O at the Σ3 (112)[1-10] symmetric tilt grain boundary (coherent twin) in bcc Mo (interstitial, 2.74 solute atoms per nm²) was studied in r2SCAN, where its nearest-neighbour O–Mo spacing (minimum) equals 2.03 Å, its q_Bader(O solute) equals -1.29 e and its expansion normal to the boundary relative to the clean boundary equals 0.14 Å.